At the r²SCAN level, the (100) surface of WPt2Ni in I4/mmm (3.8 Å film) shows an E_vac − E_F of 5.51 eV.